DFT results

Crystal, Symmetry, System, Functional, Result
Lu5Mo2O12, #5, temperature: 300, Boltzmann equation in r2SCAN+U, "mode-averaged phonon linewidth normalized by frequency at 300 K in r2SCAN with a Hubbard U correction 2.5 %; coherence fraction κC/κL at 300 K (r2SCAN+U, BTE) 11.38 %"
Ca4MgAl10C10, #12, -, r²SCAN, shear modulus G 113 GPa; E-modulus 265 GPa
NaMg2BiSe, P21/c, (101) surface, r2SCAN+rVV10, surface energy 0.45 J/m²
Sr2Pd9Sb3, #15, -, r²SCAN, heat of formation -0.65 eV/atom
Ni2RuIr2, #12, -, r2SCAN+rVV10, computed bandgap energy 0.00 eV
Sc2Ti2MoIn, P4/mmm, (111) surface, PBEsol, surface energy 1.69 J/m²
ScSbTe3, #148, -, r2SCAN+D4, magnetic moment 0.00 μ_B/atom
ZnGa2GeN4, #121, temperature: 300, Boltzmann equation in r2SCAN, "lattice thermal conductivity (κxx + κyy + κzz)/3 at 300 K in r2SCAN 85.9 W m⁻¹ K⁻¹; lattice contribution to the thermal conductivity along the least conducting axis at 300 K, calculated by solving the BTE with the r²SCAN functional 84.55 W m⁻¹ K⁻¹; max/min LTC anisotropy at 300 K (DFT-r2SCAN + BTE) 1.05; average phonon linewidth-to-frequency ratio at 300 K from the Boltzmann transport equation with r2SCAN 0.39 %; Wigner coherence term as a fraction of the total lattice thermal conductivity at 300 K (r2SCAN, Boltzmann transport) 0.22 %"
wurtz-stannite Cu2HgSiSe4, -, -, r²SCAN, heat of formation -0.35 eV/atom
Ga2Se5, #5, "bands: hse06, direction: fastest, kelvin: 300, field: 100, length: 50", ensemble Monte Carlo (on r2SCAN's valleys corrected by HSE06), peak drift velocity vp of electrons 0.70 10⁷ cm/s; field required for 90% of maximum electron velocity 78 kV/cm; electron peak-velocity field 110 kV/cm; electron velocity roll-off from the peak field Ep to 2E_p 25 %; electron vd (100 kV/cm) 0.70 10⁷ cm/s; average electron energy at 100 kV/cm 0.138 eV
Sn4WO11, #14, -, Boltzmann equation in r2SCAN, "Wigner coherence term as a fraction of the total lattice thermal conductivity at 300 K (r2SCAN, Boltzmann transport) 4.86 %; average phonon linewidth-to-frequency ratio at 300 K from the Boltzmann transport equation with r2SCAN 0.88 %"
CaCrO4, I41/amd, -, r2SCAN+U, shear modulus G 31 GPa; E-modulus 83 GPa
Co2Sn3Te3, #148, -, r²SCAN, shear modulus G 55 GPa; E-modulus 133 GPa
Mg2CoH6, #8, -, r²SCAN, ρ 2.39 g cm⁻³; E_compound − E_competing phases 22 meV per atom; cohesion energy 2.71 eV/atom
TiW3N6, P63/mcm, -, r²SCAN, heat of formation -0.73 eV/atom
BaSiC, P2, -, HSE06, computed bandgap energy 1.15 eV